DFT results

crystal; space group; system; functional; remark; surface energy per unit area [J/m^2]
Ta3WMo8; Immm; (001) surface, 14.3 Å film; BLYP; doubtful: it includes the strain energy of another functional's geometry; 2.8